| Compound | Case | Functional | Remark | Energy relative to the polar Pca21 phase [meV per formula unit] |
|---|---|---|---|---|
| monoclinic (P21/c) ZrO2 with Sc on 12.5% of the cation sites and Nb on 12.5% of the cation sites | stress-free, one quasi-random Zr24Sc4Nb4O64 cell | LDA | not checked against measurements | -41.5 |